Simulation summary

## (100)-oriented W3Ge2Si4 surface [C2/m, No. 12], 12.0 Å slab
PET-OMat-S (machine-learned potential) results
surface energy: 1.83 J/m²

## (101)-oriented Zr2Si surface [I4/mcm, No. 140], 8.2 Å slab
PBE results
remark: doubtful: it includes the strain energy of another functional's geometry
surface energy: 2.08 J/m²

## (100)-oriented MoWAl surface [I4mm, No. 107], 6.5 Å slab
r²SCAN results
surface energy: 3.01 J/m²

## (001)-oriented Mo surface, 4.7 Å slab
PBE results
remark: doubtful: it includes the strain energy of another functional's geometry
surface energy: 3.45 J/m²
observed: Mo (Im-3m): mean surface energy 2.6 J/m²

## (001)-oriented r-Al2Ti surface, 6.0 Å slab
r²SCAN results
remark: doubtful: it includes the strain energy of another functional's geometry
surface energy: 1.72 J/m²

## (11-20)-oriented Al2In3P3As2 surface [R3m, No. 160], 6.2 Å slab
MACE-MPA-0 (machine-learned potential) results
surface energy: 0.56 J/m²

## (10-10)-oriented TaW2 surface [P-3m1, No. 164], 3.9 Å slab
WC results
remark: doubtful: it includes the strain energy of another functional's geometry
surface energy: 3.61 J/m²

## (100)-oriented WGeSi surface [P4/nmm, No. 129], 8.1 Å slab
PBE results
remark: doubtful: it includes the strain energy of another functional's geometry
surface energy: 2.20 J/m²

## (100)-oriented Ga5AsSb4 surface [I-4, No. 82], 9.5 Å slab
MACE-MPA-0 (machine-learned potential) results
surface energy: 0.60 J/m²

## (010)-oriented Cd3S2Se surface [Imm2, No. 44], 12.6 Å slab
PET-OMAD-S (machine-learned potential) results
surface energy: 0.42 J/m²

## (010)-oriented SnInAg surface [Amm2, No. 38], 3.5 Å slab
PBEsol results
surface energy: 0.60 J/m²

## (0001)-oriented D019 Ir3W surface, 11.0 Å slab
LDA results
remark: doubtful: it includes the strain energy of another functional's geometry
surface energy: 3.15 J/m²

## Ag [R-3m], (10-11) surface, 12.3 Å film
PW91 results
surface energy: 0.92 J/m²
observed: Ag (Fm-3m): mean surface energy 1.14 J/m² (crystal-vapour)

## (010)-oriented TiZrN2 surface [Pmmn, No. 59], 4.4 Å slab
SevenNet-0 (machine-learned potential) results
surface energy: 1.26 J/m²

## (010)-oriented AlGa2In2P5 surface [Cm, No. 8], 4.0 Å slab
PET-OMat-S (machine-learned potential) results
surface energy: 0.54 J/m²

## (010)-oriented Zn2SSe surface [Pmc21, No. 26], 20.5 Å slab
Stillinger-Weber (force field) results
surface energy: 0.86 J/m²

## (110)-oriented Ni2GeSi surface [Pmm2, No. 25], 6.8 Å slab
MACE-MPA-0 (machine-learned potential) results
surface energy: 0.83 J/m²

## (11-20)-oriented Al2PAs surface [R3m, No. 160], 9.9 Å slab
PET-OMAD-S (machine-learned potential) results
surface energy: 0.88 J/m²

## (0001)-oriented Co2Ru surface [P-3m1, No. 164], 12.2 Å slab
SevenNet-l3i5 (machine-learned potential) results
remark: not the ground state
surface energy: 3.72 J/m²

## (111)-oriented PtRu3 surface [Pm-3m, No. 221], 4.4 Å slab
PBE results
remark: doubtful: it includes the strain energy of another functional's geometry
surface energy: 2.13 J/m²

## (11-20)-oriented HfSiC2 surface [R3m, No. 160], 8.3 Å slab
PET-OMAD-S (machine-learned potential) results
surface energy: 1.50 J/m²

## (001)-oriented lacunar spinel Ta4GaSe8 surface, 10.3 Å slab
PBEsol results
surface energy: 0.42 J/m²

## (100)-oriented CuNd2O4 surface [I4/mmm, No. 139], 5.8 Å slab
SevenNet-l3i5 (machine-learned potential) results
surface energy: 1.11 J/m²

## (010)-oriented pyrite PdSe2 surface, 9.4 Å slab
PBEsol results
surface energy: 0.35 J/m²

## (110)-oriented InSb surface, 11.7 Å slab
PBE+D3 results
surface energy: 0.54 J/m²

## (11-20)-oriented HgMg3STe3 surface [P3m1, No. 156], 8.9 Å slab
PBEsol results
surface energy: 0.25 J/m²

## (0001)-oriented Pt3Pa surface [P63/mmc, No. 194], 7.5 Å slab
r²SCAN results
surface energy: 1.45 J/m²

## (11-20)-oriented Sn2CuLi surface [P-3m1, No. 164], 4.2 Å slab
MACE-MPA-0 (machine-learned potential) results
surface energy: 0.60 J/m²

## (001)-oriented Ti4HfN5 surface [I4/m, No. 87], 4.3 Å slab
r²SCAN results
remark: doubtful: it includes the strain energy of another functional's geometry
surface energy: 1.57 J/m²

## (11-20)-oriented ZnMgO2 surface [R-3m, No. 166], 6.1 Å slab
PBE results
surface energy: 1.64 J/m²

## (100)-oriented PtHfGe2 surface [Pmn21, No. 31], 3.9 Å slab
PBE results
surface energy: 1.14 J/m²

## CuAl7 [Pmmm], (110) surface, 6.8 Å film
PBEsol results
surface energy: 0.92 J/m²